DFT results

When the (100) surface plane of intermetallic RuCuAg (space group I4mm) (3.9 Å film) is calculated with DFT-PBEsol, the surface energy is 1.81 J/m².
When the (11-20) surface plane of ZnSiN2 (space group P3m1) (9.1 Å film) is calculated with PET-OMat-S (machine-learned potential), the surface energy is 0.95 J/m².
When the (101) surface plane of intermetallic MnFe (space group P4/mmm) (9.9 Å film) is calculated with WC (remark: doubtful: it includes the strain energy of another functional's geometry), the surface energy is 3.04 J/m².
We ran DFT (LDA) on the (10-10) surface of Sc2Al (space group P63/mmc) (8.4 Å film) (remark: doubtful: it includes the strain energy of another functional's geometry) and found that its surface energy is 1.74 J/m².
When the (11-20) surface plane of AlB2-type MgB2 (space group P6/mmm) (6.2 Å film) is calculated with DFT-PBE, the surface energy is 2.33 J/m².
When the (110) surface plane of fluorite-type CoSi2 (space group Fm-3m) (3.8 Å film) is calculated with DFT-PBEsol, the surface energy is 1.88 J/m².
When the (111) surface plane of intermetallic CoCu2 (space group Fm-3m) (16.0 Å film) is calculated with MACE-MPA-0 (machine-learned potential) (remark: doubtful: the cells may differ in a second way, such as a distortion that only some of them made, so their differences needn't come from the stated change), the surface energy is 0.11 J/m².
We ran DFT-PBEsol on the (11-20) surface plane of CSi3 (space group P3m1) (10.1 Å film) and found that its surface energy is 0.63 J/m².
When the (11-20) surface of Ga2NP (space group R3m) (7.0 Å film) is calculated with r2SCAN+rVV10 (remark: doubtful: it includes the strain energy of another functional's geometry), the surface energy is 0.74 J/m².
We ran PBEsol+U on the (001) surface plane of TiO2-II (space group Pbcn) (9.8 Å film) (remark: doubtful: it includes the strain energy of another functional's geometry) and found that its surface energy is 1.29 J/m². In the lab, TiO2 (rutile, P42/mnm) shows a mean surface energy of 2.2 J/m² (surface enthalpy).
When the (10-10) surface plane of 2H-GaSb (15.2 Å film) is calculated with DFT-r2SCAN, the surface energy is 0.48 J/m².
We ran DFT-PBEsol on the (010) surface plane of hafnium oxide Hf3O8 (space group Cmmm) (11.2 Å film) (remark: doubtful: it includes the strain energy of another functional's geometry) and found that its surface energy is 0.88 J/m².
We ran PET-OMat-S (machine-learned potential) on the (010) surface plane of MgCd3S2Se2 (space group Cm) (6.3 Å film) and found that its surface energy is 0.36 J/m².
When the (110) surface plane of B2 LiAg (4.4 Å film) is calculated with DFT-r2SCAN, the surface energy is 0.66 J/m².
When the (11-20) surface plane of rhombohedral BiAlO3 (space group R3c) (10.8 Å film) is calculated with PBE+D3(BJ) (remark: doubtful: it includes the strain energy of another functional's geometry), the surface energy is 1.55 J/m².
We ran DFT-r2SCAN on the (100) surface plane of MnP-type CoP (10.0 Å film) and found that its surface energy is 2.14 J/m².